Simulation summary

intermetallic TiTa₂Cr (P4/mmm, #123); DFT (r2SCAN); plasma frequency: 5.76 eV; rms Fermi velocity: 3.99 ×10⁵ m/s; resistivity times mean free path: 6.25 ×10⁻¹⁶ Ω m²; lowest plasma frequency: 4.17 eV; highest plasma frequency: 6.40 eV; resistivity times mean free path along best axis: 4.92 ×10⁻¹⁶ Ω m²